Computed values

ZrO2 with the monoclinic P21/c structure and dual cation substitution by Y (12.5%) and Ta (12.5%), cell and ions relaxed to zero stress, single Zr24Y4Ta4O64 SQS cell; DFT (r2SCAN) (remark: not checked against measurements); E − E_Pca2_1: -32.5 meV per formula unit
a-InGaZnO (In:Ga:Zn = 3:1:2), Zn atom (bonded to 4 O; 3.16 Å from the defect) at interstitial H (charge +1; as a hydroxyl; nearest metals In at 2.6 Å, In at 2.6 Å, In at 2.7 Å, Ga at 2.8 Å and Ga at 2.9 Å); DFT (r2SCAN) (remark: not checked against measurements; a learned potential made the glass; without the cell's charged background, about 0.2 eV higher per unit of positive charge; with the core hole its sign may differ); ΔEB(Zn 1s, initial state) with respect to the pristine-film Zn average: 0.27 eV; initial-state ΔBE(Zn 1s) vs. the same atom without the defect: 0.03 eV
the reaction CH3N(C)CHCN(CH)CH3* → CH3N(C)CHCN(C)CH3* + H* on Co(0001); rev-vdW-DF2 (remark: this method missed its lab check); forward activation barrier from the adsorbed reactant: 0.26 eV
pristine anatase TiO2(101), top Ti atom (originally bonded to 5 O) carrying 3 hfac (the surface has 3 H on its O atoms), 1.55 nm² surface cell; r2SCAN+rVV10 (remark: a state may be metastable; crowded by its periodic images); Ti Bader charge: 2.34 e; total Bader charge of the ligands: -1.97 e; displacement of the Ti atom toward the vacuum: 2.76 Å; minimum Ti-surface bond length: 1.74 Å; number of unbroken bonds between the Ti atom and the surface: 1
clean NiSi(010) (Pnma setting, b the shortest axis), C atom (bonded to H and 2 C) of intact adsorbed benzene, 0.89 nm⁻² coverage; RPBE ΔSCF on r2SCAN+rVV10 geometries (remark: its lab check passed, but had no case like this; the thin slab distorts; the surface is metastable, as it has a lower form); EB(C 1s) (EF = 0, calibrated to one experimental line): 284.03 eV
aqueous Ge-Si scission with F⁻ as the etching species (Ge(SiH3)F2-SiH3 cluster for SiGe), associative attack at 1 molar etchant, with 3 more water molecules included explicitly; ωB97M-V/SMD//B3LYP-D4 (remark: this method missed its lab check); ΔG(separated reactants → reactant complex) at 25 °C: 24.4 kJ/mol; free energy of the Ge–F bond-forming transition state TS1 relative to the isolated reactants at 25 °C: 36.1 kJ/mol; ΔG(INT1, adduct) at 25 °C relative to separated reactants: 5.7 kJ/mol; relative free energy of TS2 at 25 °C (Ge-O bond formation, separated reactants taken as zero): 63.4 kJ/mol; G_rel of intermediate 2 (adduct, 25 °C, reference: reactants at infinite separation): 60.2 kJ/mol; relative Gibbs energy of TS3 (Ge-Si scission, 25 °C, separated reactants = 0): 131.4 kJ/mol
clean TiN(100), C atom (bonded to H, 2 C and Hf; one of 5 alike) of intact adsorbed HfCp(NMe2)3, 0.86 nm⁻² coverage; RPBE ΔSCF on r2SCAN+rVV10 geometries (remark: its lab check passed, but had no case like this; the hole is probably overscreened in this small cell; a charge-transfer final state, so the main line may lie higher); EB(C 1s) (EF = 0, calibrated to one experimental line): 285.43 eV
α-Al2O3, Fe in an interstitial position, charge -1, spin 1/2, about C1 symmetry, nucleus: O with 3 Al at 1.82 to 1.89 Å and 1 Fe at 1.86 Å, 1.86 Å from the atom with the most spin; r2SCAN on HSE06 geometries (remark: this charge is never the stable one; in a test radical the isotropic part was over 25% off the all-electron value); ¹⁷O A_iso: 23.9 MHz; oxygen-17 anisotropic hyperfine constant b, defined by A∥ = a + 2b: 7.19 MHz
substitutional N on the O site in amorphous In-Ga-O (In:Ga = 2:1), q = 0, d(N–Ga) = 1.94, 1.97 Å, d(N–In) = 2.30 Å; DFT (r2SCAN) (remark: a learned potential made the glass); Bader charge on that N atom: -1.17 e
reaction MoOCl4(g) + 5/2 Si2H6(g) → MoSi2(s) + 2 SiCl2(g) + SiO(g) + 15/2 H2(g); ωB97M(2) with measured sublimation enthalpies and rev-vdW-DF2's formation energy of the solid (remark: the same calculation in ωB97M-V missed its lab check); ΔH_rxn(298 K): -1.54 eV
elementary step AlBrI3* + * → AlBrI2* + I* on Al3Ta(110) with Al termination; rev-vdW-DF2 (remark: an earlier saddle may be higher); r(Al···I) of the scissile bond in the transition structure: 3.76 Å; ν_imag of the transition state (magnitude, slab frozen): 16 cm^-1; q_Bader(ads) at the TS: -1.52 e; zero-point energy correction to the forward activation energy: 0.00 eV
Si on an Al site at the Σ3 (112)[1-10] symmetric tilt grain boundary of L1_2-ordered Al3Sc, 1 solute atom per 1.64 nm²; DFT (PBEsol) (remark: not checked against measurements); impurity segregation energy at the most favourable site with respect to a substitutional lattice site in bulk Al3Sc (negative = exothermic): -0.58 eV
the reaction IrH(CO)2* → IrH(CO)* + CO* on Ir(111); harmonic transition-state theory on rev-vdW-DF2 (remark: this method missed its lab check on barriers); 200 °C forward rate constant, log10(k/s⁻¹): 9.9; 300 °C forward rate constant, log10(k/s⁻¹): 10.4; 400 °C forward rate constant, log10(k/s⁻¹): 10.7; log10 of the backward rate constant in site⁻¹ s⁻¹ at 300 °C and unit coverages: 9.2
AlN [P63mc], ordered alloy with Ga substituting for 1 of 8 Al atoms, wurtzite-type, uncharged Al7GaN8 cell in space group P3m1, [0001] tensile loading with all other stresses relaxed to zero; RPBE; Cauchy stress at 1% tensile strain: 3.20 GPa; Cauchy stress at 2.5% tensile strain: 8.06 GPa; Cauchy stress at 5% tensile strain: 16.0 GPa; Cauchy stress at 7.5% tensile strain: 23.3 GPa; Cauchy stress at 10% tensile strain: 29.3 GPa; Cauchy stress at 12.5% tensile strain: 33.2 GPa
bare Mo(110) slab, N atom (bonded to 2 C, and to 2 Mo of the surface) of intact adsorbed imidazole, 0.89 nm⁻² coverage; r2SCAN ΔSCF on r2SCAN+rVV10 geometries (remark: its lab check passed, but had no case like this); EB(N 1s) (EF = 0, calibrated to one experimental line): 398.41 eV
polar orthorhombic (Pca21) Hf0.5Zr0.5O2 with In on 12.5% of the cation sites and compensating vacancies on 3.12% of the O sites, σ = 0, Hf14Zr14In4O62 SQS (one configuration), monodomain, direction 1 = longest axis, direction 3 = +P defined from the fluorite structure; DFT (r2SCAN) (remark: not checked against measurements); 31 component of the piezoelectric stress tensor e: -0.88 C m⁻²; 32 component of the piezoelectric stress tensor e: -1.43 C m⁻²; 15 component of the piezoelectric stress tensor e: 0.00 C m⁻²; 24 component of the piezoelectric stress tensor e: 0.64 C m⁻²